Simulation summary

WFeCo4 [#216] / r²SCAN (remark: doubtful: it includes the strain energy of another functional's geometry) / formation energy: 0.15 eV/atom
MnCu4ZnInGa [#99], 2/2 superlattice / GGA-PBEsol / density of states within about 0.4 eV of the Fermi level: 0.364 states/eV per atom / spin polarisation near the Fermi level: -20.28 % / largest spin moment on one atom: 3.454 μB
ZrS2 [#225] / MS-PBEl / onset of strong absorption (10 per μm): 1.460 eV / reflectance at 589 nm: 36.26 % / refractive index at 589 nm: 3.791 / extinction coefficient at 589 nm: 0.915 / refractive index at 193 nm: 1.053 / extinction coefficient at 193 nm: 2.198; vs expt.: ZrS2 (P-3m1): refractive index = 3.14 (in the basal plane)
TiV3 [#129] / HISS (remark: doubtful: it relaxed to a cell whose proportions differ from the given one's by over 8%) / volume: 14.2 Å³/atom
Mn4FeCoGe2 [#115], 1/1 superlattice / GGA-PBEsol (remark: doubtful) / density of states within about 0.4 eV of the Fermi level: 0.699 states/eV per atom / largest spin moment on one atom: 2.494 μB
FeCo4Pt [#38] / GGA-PBEsol / net magnetic moment: 1.58 μB/atom
Ti2GaO [P63/mmc] / SevenNet-0 (machine-learned potential) / volume: 13.1 Å³/atom
BaAgS2 [#63] / r²SCAN / density: 4.839 g/cm³ / mean distance to the nearest neighbour: 2.695 Å / lattice constant a: 6.884 Å / lattice constant b: 10.93 Å / lattice constant c: 5.644 Å / mean distance from Ag to its 4 nearest neighbours: 2.529 Å